Calculated properties

- gaseous Zn(SH), name: (sulfanyl)zinc: G0W0@ωB97X-D3(BJ)//ωB97X-D3(BJ) (remark: not checked against measurements) IE of occupied level 1, numbered from the top with degenerate levels merged 8.2 eV, IE of occupied level 2, numbered from the top with degenerate levels merged 9.5 eV, IE of occupied level 3, numbered from the top with degenerate levels merged 10.9 eV, IE of occupied level 4, numbered from the top with degenerate levels merged 11.7 eV, IE of occupied level 5, numbered from the top with degenerate levels merged 13.6 eV, IE of occupied level 6, numbered from the top with degenerate levels merged 17.5 eV
- gaseous FeCl(CO)2, name: dicarbonylchloroiron: G0W0@ωB97X-D3(BJ)//ωB97X-D3(BJ) (remark: not checked against measurements; a ground state's spin is unsure) IE of occupied level 1, numbered from the top with degenerate levels merged 7.9 eV, IE of occupied level 2, numbered from the top with degenerate levels merged 8.3 eV, IE of occupied level 3, numbered from the top with degenerate levels merged 9.3 eV, IE of occupied level 4, numbered from the top with degenerate levels merged 9.7 eV, IE of occupied level 5, numbered from the top with degenerate levels merged 10.2 eV, IE of occupied level 6, numbered from the top with degenerate levels merged 10.5 eV
- gaseous MoCpH2, name: (cyclopentadienyl)dihydridomolybdenum: G0W0@ωB97X-D3(BJ)//ωB97X-D3(BJ) (remark: not checked against measurements) IE of occupied level 1, numbered from the top with degenerate levels merged 7.8 eV, IE of occupied level 2, numbered from the top with degenerate levels merged 8.2 eV, IE of occupied level 3, numbered from the top with degenerate levels merged 8.7 eV, IE of occupied level 4, numbered from the top with degenerate levels merged 9.1 eV, IE of occupied level 5, numbered from the top with degenerate levels merged 9.5 eV, IE of occupied level 6, numbered from the top with degenerate levels merged 9.7 eV
- gaseous ZrCl4(PH3), name: tetrachloro(phosphine)zirconium: G0W0@ωB97X-D3(BJ)//ωB97X-D3(BJ) (remark: not checked against measurements) IE of occupied level 1, numbered from the top with degenerate levels merged 10.8 eV, IE of occupied level 2, numbered from the top with degenerate levels merged 11.4 eV, IE of occupied level 3, numbered from the top with degenerate levels merged 11.8 eV, IE of occupied level 4, numbered from the top with degenerate levels merged 12.3 eV, IE of occupied level 5, numbered from the top with degenerate levels merged 12.6 eV, IE of occupied level 6, numbered from the top with degenerate levels merged 13.1 eV
- gaseous GeCl3(NEtMe), name: trichloro(ethylmethylamino)germane: G0W0@ωB97X-D3(BJ)//ωB97X-D3(BJ) IE of occupied level 1, numbered from the top with degenerate levels merged 9.3 eV, IE of occupied level 2, numbered from the top with degenerate levels merged 11.8 eV, IE of occupied level 3, numbered from the top with degenerate levels merged 12.0 eV, IE of occupied level 4, numbered from the top with degenerate levels merged 12.0 eV, IE of occupied level 5, numbered from the top with degenerate levels merged 12.5 eV, IE of occupied level 6, numbered from the top with degenerate levels merged 12.9 eV
- gaseous GeCl4, name: germanium tetrachloride: G0W0@ωB97X-D3(BJ)//ωB97X-D3(BJ) IE of occupied level 1, numbered from the top with degenerate levels merged 12.3 eV, IE of occupied level 2, numbered from the top with degenerate levels merged 12.8 eV, IE of occupied level 3, numbered from the top with degenerate levels merged 13.2 eV, IE of occupied level 4, numbered from the top with degenerate levels merged 15.0 eV, IE of occupied level 5, numbered from the top with degenerate levels merged 18.6 eV
- gaseous SiH2(OEt)2, name: diethoxysilane: G0W0@ωB97X-D3(BJ)//ωB97X-D3(BJ) IE of occupied level 1, numbered from the top with degenerate levels merged 10.8 eV, IE of occupied level 2, numbered from the top with degenerate levels merged 11.1 eV, IE of occupied level 3, numbered from the top with degenerate levels merged 11.3 eV, IE of occupied level 4, numbered from the top with degenerate levels merged 12.1 eV, IE of occupied level 5, numbered from the top with degenerate levels merged 12.4 eV, IE of occupied level 6, numbered from the top with degenerate levels merged 13.3 eV
- gaseous PtH2, name: platinum dihydride: G0W0@ωB97X-D3(BJ)//ωB97X-D3(BJ) (remark: not checked against measurements) IE of occupied level 1, numbered from the top with degenerate levels merged 8.8 eV, IE of occupied level 2, numbered from the top with degenerate levels merged 9.8 eV, IE of occupied level 3, numbered from the top with degenerate levels merged 10.5 eV, IE of occupied level 4, numbered from the top with degenerate levels merged 13.5 eV, IE of occupied level 5, numbered from the top with degenerate levels merged 13.5 eV